[r²SCAN+rVV10] F/Si(100)-(2×1) with F-Si-Si-F dimers, etch step (*Si)2SnF2 → the surface without it + SnF2(g) (SnF2 leaving; once the site has reacted with 1 F2; Sn in place of the reacting Si atom), simulation box with 1.18 nm² in-plane area (remark: the saddle covers only a later part of the step; the saddle may be that of another motion; so low a frequency is only rough): lower bound on the magnitude of the TS imaginary frequency = 67 1/cm
[r²SCAN+rVV10] β-Si3N4(10-10) with a mixed termination of 4.5 NH2 nm⁻² and 4.5 NH nm⁻², etch step (*N)3Si(OH) + H2O(g) + H2O(g) → (*N)2Si(OH)2 + *NH + H2O(g) (H2O breaking the Si-N back bond, with a second H2O as the proton's relay), simulation box with 1.32 nm² in-plane area: lower bound on the magnitude of the TS imaginary frequency = 522 1/cm
[r²SCAN+rVV10] bare α-quartz SiO2(0001), closed by siloxane bridges, reaction Ta(NMe2)5 → Ta(NMe2)4* + NMe2* (dissociative adsorption), 1.44 nm² cell (remark: so low a frequency is only rough): lower bound on the magnitude of the TS imaginary frequency = 102 1/cm
[r²SCAN+rVV10] (100)-oriented Si0.5Ge0.5 with every surface dimer passivated as Si–OH and Ge–H, on alternate sides of the dimer row, etch step (*Ge)2(*GeH)Si(OH) + H2O(g) → (*Ge)(*GeH)Si(OH)2 + *GeH (H2O breaking the Si-Ge back bond), reacting Si: initial d(Si-O) = 1.66 Å, d(Si-Ge) = 2.38, 2.39, 2.46 Å, 2.39 Å bond broken, 1.22 nm² supercell (remark: one random arrangement of the alloy; so low a frequency is only rough): lower bound on the magnitude of the TS imaginary frequency = 137 1/cm
[r²SCAN+rVV10] bare α-Al2O3(0001), reaction Zr(NEtMe)4 → Zr(NEtMe)3* + NEtMe* (dissociative adsorption), simulation box cross-sectional area: 1.37 nm2 (remark: so low a frequency is only rough): lower bound on the magnitude of the TS imaginary frequency = 40 1/cm
[r²SCAN+rVV10] 1L h-BN, reaction ZnEt2 → ZnEt* + Et* (dissociative adsorption), simulation box cross-sectional area: 1.35 nm2 (remark: so low a frequency is only rough): lower bound on the magnitude of the TS imaginary frequency = 121 1/cm
[r²SCAN+rVV10] H/Ge(110) at a coverage of one H on every top-layer Ge atom, etch step F2(g) → F (on a further Ge) + F (on a further H), with the surface's Ge-Ge and Ge-H parted, which frees HF, with the surface's Ge-Ge formed (the first reaction of F2 near the Ge-Ge back bond of (*Ge)(*GeH)GeF2; once the site has reacted with 1 HF), simulation box with 1.36 nm² in-plane area (remark: the saddle may be that of another motion; so low a frequency is only rough): lower bound on the magnitude of the TS imaginary frequency = 68 1/cm
[r²SCAN+rVV10] AlN(10-10) (clean surface), etch step CCl4(g) → CCl3 (on 2 Al) + Cl (on 1 Al), where the CCl3 is held only through its Cl, with no bond from its C to the surface (CCl4 breaking its C-Cl bond), simulation box with 0.93 nm² in-plane area (remark: so low a frequency is only rough): lower bound on the magnitude of the TS imaginary frequency = 160 1/cm